| Compound | Space group | Method | Remark | Energy of formation [eV/atom] |
|---|---|---|---|---|
| ordered Sn0.25Si0.75O2 | C2, #5 | revTPSS | doubtful: it includes the strain energy of another functional's geometry | -2.42 |
| NbPtIn | P-62m | GGA-PBEsol | - | -0.32 |
| Sc2MnCuAl4 | Amm2, #38 | SevenNet-l3i5 (machine-learned potential) | - | -0.44 |
| Mn14FeSn | Amm2, #38 | GGA-PBEsol | doubtful | 0.07 |
| CdZnPbO4 | P2/m, #10 | MACE-MPA-0 (machine-learned potential) | - | -1.17 |
| SnSi8C | R3m, #160 | PET-OMat-S (machine-learned potential) | - | 0.28 |
| KLaNb2O6 | I-42m, #121 | vdW-DF-C09 | - | -3.05 |
| Ta4IrZn3 | Pmmm, #47 | DFT-LDA | doubtful: it includes the strain energy of another functional's geometry | -0.15 |
| V7Sn | I4/mmm, #139 | MACE-MPA-0 (machine-learned potential) | - | -0.04 |
| P2OS2 | C2/m, #12 | r²SCAN+D4 | doubtful: it includes the strain energy of another functional's geometry | -0.44 |
| ZrPdNiAl | P-6m2, #187 | PET-OMat-S (machine-learned potential) | - | -0.72 |
| LiRhSi2 | P4/nmm, #129 | r2SCAN meta-GGA | - | -0.42 |
| CsMoTeO6 | P312, #149 | GGA-PBEsol | - | -1.68 |
| Sb3S4 | C2/m, #12 | r²SCAN+rVV10 | - | -0.21 |
| Be2Pb2SSe3 | P3m1, #156 | GGA-PBEsol | - | -0.48 |
| Hg2CdO3 | Cmc2_1, #36 | rMS-RPBEl | - | -0.29 |
| Cs2CuBrCl6 | I4/mmm, #139 | DFT-LDA | doubtful: it includes the strain energy of another functional's geometry | -1.22 |
| SiC7 | Cm, #8 | PET-OMAD-S (machine-learned potential) | - | 0.40 |
| Sn8Si7C | R3m | GGA-PBEsol | - | 0.31 |
| Cd2GaBiO6 | R3, #146 | PBEsol+D3(BJ) | - | -1.26 |
| HfZrSnS6 | R-3 | rev-vdW-DF2 | - | -1.28 |
| Ba3HfTiMnO9 | P3m1, #156 | DFT-LDA | doubtful: it includes the strain energy of another functional's geometry | -3.23 |
| MgHg2ZnTe4 | R3m | r2SCAN meta-GGA | - | -0.48 |
| MnAuF6 | R-3, #148 | r2SCAN meta-GGA | doubtful: it includes the strain energy of another functional's geometry | -1.92 |